revPBE gives TaMo (Pm-3m) (remark: without LO-TO splitting) an ω_max(Γ) of 218 cm^-1. AM05 gives ordered CdS₀.₅Se₀.₅ (P-4m2) (+2% uniaxial strain along [001], other dimensions held) a harmonic average of the effective mass of holes over crystal directions of 0.198 m_e, a strain energy of 0.831 meV per atom and a tension-positive uniaxial stress of 1.300 GPa. SCAN predicts that ordered K₀.₂₅Li₀.₇₅ (Fm-3m) (remark: doubtful: the cell and its end members may not have kept one structure) has a mixing energy relative to K and Li in the Im-3m structure of 159.4 meV per atom. HSE06@PBE gives rock-salt RbCl (Fm-3m) a computed band gap E_g of 6.33 eV. Measurements on it find a band gap of 8.3 eV. PET-OMAD-S (machine-learned potential) gives ordered CdS₀.₅Te₀.₅ (R3m) a bulk elastic modulus of 47 GPa. GGA-PBEsol gives ZrZn (Pm-3m) an a of 3.294 Å, a calculated density of 7.274 g cm⁻³ and a mean nearest-neighbour distance of 2.853 Å. When it is measured, a = 3.336 Å (CsCl type). GGA-PBEsol gives Li₂Se (Fm-3m) (on the lattice of Li2S) a harmonic average of the effective mass of holes over crystal directions of 0.511 m_e. MS2 gives AuAgIn (F-43m) an electronic density of states near the Fermi level (within about 0.2 eV) of 0.396 states/eV per atom and a mean Fermi velocity ⟨v_F⟩ of 11.21 10⁵ m/s.